Calculated properties

TiCu2Zn (Fm-3m); r2SCAN; number of 3d electrons per titanium atom in filled states: 3.2; occupied Ti 3d band center relative to the Fermi level: -1.88 eV; number of 3d electrons per copper atom in filled states: 9.7; occupied Cu 3d band center relative to the Fermi level: -3.46 eV; number of 3d electrons per zinc atom in filled states: 10; occupied Zn 3d band center relative to the Fermi level: -7.30 eV
Ba$_{2}$Ca$_{3}$Zn$_{2}$ (Cmmm, no. 65); r2SCAN; number of 5p electrons per barium atom in filled states: 6.0; occupied Ba 5p band center relative to the Fermi level: -14.45 eV; number of 3d electrons per zinc atom in filled states: 10; occupied Zn 3d band center relative to the Fermi level: -7.11 eV
C26H20N6O12 (P-1); r2SCAN+rVV10; number of 2p electrons per nitrogen atom in filled states: 2.4; band center ε_2p − E$_{VBM}$ of occupied N states: -7.24 eV
Sr$_{2}$NiSi (R3m, no. 160); r2SCAN+rVV10; number of 3d electrons per nickel atom in filled states: 9.0; occupied Ni 3d band center relative to the Fermi level: -1.79 eV; number of 3p electrons per silicon atom in filled states: 3.7; occupied Si 3p band center relative to the Fermi level: -2.33 eV